DFT results

Compound & System & Method & Remark & Bader charge of the attacked C [e] & Bader charge of the leaving C [e] & Bader charge of the molecule's Br [e] & Bader charge of the transferred H [e] \\
\hline
a-C:H with a hydrogen content of 36 at.% (simulation cell C96H54) & reaction C-C + HBr → C-Br + H-C of one molecule with one C-C bond, at one 1.55 Å bond picked for a low product, with the attacked C bonded to 1 H and 2 C, and the leaving C to 1 H and 3 C at angles of 103°, 114° and 117° to the bond, in the product & r2SCAN+rVV10 & the glass is a bond-switching model; the molecule splits at another bond first & -0.02 & 0.03 & -0.05 & 0.02 \\